DFT results

Calculations on arsenic substituting for aluminum in α-Al2O3 in R-3c, no. 167 (charge -3, spin 1/2, about C1 symmetry, nucleus: Al with 6 O at 1.85 to 2.02 Å, 2.67 Å from the atom with the most spin) with hybrid DFT (HSE06) (remark: this charge is never the stable one; the isotropic part lacks core polarization) yield an isotropic ²⁷Al hyperfine coupling a of 17.8 MHz and an axial ²⁷Al hyperfine coupling b (A∥ = a + 2b) of 5.01 MHz.
With r2SCAN on HSE06 geometries, we obtain for N on Al's site in wurtzite AlN in P63mc (charge +3, spin 1/2, about Cs symmetry, nucleus: Al with 4 N at 1.86 to 1.89 Å, 1.88 Å from the atom with the most spin, mean of 2 alike) (remark: the isotropic part lacks core polarization) an isotropic ²⁷Al hyperfine coupling a of -30.9 MHz and an axial ²⁷Al hyperfine coupling b (A∥ = a + 2b) of 1.03 MHz.